Computed values

At the rev-vdW-DF2//r2SCAN+rVV10 level, the reaction GeH4(g) → GeH3* + H* (dissociative adsorption) at the two atoms of one dimer (bare Si and bare Si) on clean Si(001)-2×1, strained by −1.5% in its plane (2.29 nm² cell) (remark: not checked against measurements) shows an adsorption energy before reaction (negative if bound) of -0.41 eV and a reaction energy (from the separated reactants to the product) of -2.15 eV.
At the ωB97X-D3(BJ) level, the product complex of the gas-phase reaction HfCpCl3 + SiH(OSiH3)3 → Hf(Si(OSiH3)3)Cl3 + CpH (singlet; second reactant: a molecular model of a hydride; surface modeled: silica) shows a H-C distance (bond that the reaction forms) of 1.10 Å and a H-C Mayer bond order (bond that the reaction forms) of 0.91.
According to HSE06 on r2SCAN geometries, an In atom (bonded to 6 O at 2.16 to 2.28 Å) in amorphous In-Ga-Zn oxide (In:Ga:Zn = 5:1:3) (defect-free, quenched sample 1) (remark: such values missed their lab check, which had only other elements; a learned potential made the glass) has a quadrupole coupling C_Q of ¹¹⁵In of -151 MHz.
At the RPBE on r2SCAN+rVV10 geometries level, a shorted capacitor of polar (Pca21) Hf0.5Zr0.5O2 (001) on Ti-ended TiN(111) and under W(110) (8 cation planes thick, ordered alloy, rock-salt TiN and bcc W strained to fit the film, abrupt single-domain model, polarization counted from cubic fluorite, at the top electrode) (remark: the same calculation in r2SCAN+rVV10 missed its lab check; includes any change in the interface's bonding) shows a change in the electron barrier on polarization switching (pointing away from the electrode minus toward it) of -0.50 eV.
At the PBEsol + Boltzmann transport level, CsCl-type IrAl(110) carrying a lone Ta adsorbate in every surface cell (101 Å² surface cell) (remark: the same calculation in r2SCAN missed its lab check on pure metals; a wider cell would probably scatter more) shows a diffuseness 1 - p of electron scattering (share of drift momentum lost, 0 if specular) of 0.416, an added resistivity times thickness per surface of a thick film (averaged over current directions) of 16.97 μΩ cm nm, an added resistivity times thickness per surface of a thick film (current along [001]) of 13.34 μΩ cm nm, an added resistivity times thickness per surface of a thick film (current along [1-10]) of 20.46 μΩ cm nm, a diffuse-scattering cross-section per defect of 18.6 Å² and a rise in resistivity times thickness over the clean surface's, scaled to one defect per nm² of 7.58 μΩ cm nm.
According to PBE0-D3(BJ), gaseous Pd(Me-amd)2 (Me-amd: N,N'-dimethylacetamidinato) has a dipole moment of 0.01 D, a HOMO energy of -5.18 eV, a calculated HOMO-LUMO gap of 4.91 eV, a zero-point energy of 689.2 kJ/mol, a standard entropy at 298 K of 562 J/(mol K) and a harmonic wavenumber of the strongest infrared band of 1608 cm-1.
According to ωB97M-V//PBE0-D3(BJ), the gas-phase reaction CrO2Et2 → CrO2HEt + C2H4 (remark: not checked against measurements) has a reaction enthalpy at 298 K of 120.3 kJ/mol, a Gibbs energy of reaction at 298 K and 1 bar of 77 kJ/mol, a Gibbs energy of reaction at 500 K and 1 bar of 46 kJ/mol and a Gibbs energy of reaction at 700 K and 1 bar of 16 kJ/mol.
At the ωB97M-V//ωB97X-D3(BJ) level, the gas-phase dissociation MgH(tBu)⁺ → MgH + tBu⁺ (remark: not checked against measurements) shows a dissociation energy at 0 K of 1.46 eV.